First-principles data

When CdGeP2 (I-42d) is measured, the band gap is 1.72 eV (chalcopyrite, 300 K, direct, undoped) and the band gap is 1.72 eV (chalcopyrite, 298 K, direct). Within HSE, chalcopyrite cadmium germanium phosphide is found to have a theoretical minimum direct energy gap of 1.67 eV and a theoretical band gap including spin-orbit coupling of 1.67 eV.

Within HSE, LiInSiF6 (space group No. 149) is found to have a theoretical minimum direct energy gap of 5.07 eV and a theoretical band gap including spin-orbit coupling of 4.84 eV.